## CoNiIn$_6$ (Pmn2$_1$)
r²SCAN results
excess enthalpy over a mechanical mixture of P42/mnm CoIn$_3$ and P42/mnm NiIn$_3$: 1.458 meV per atom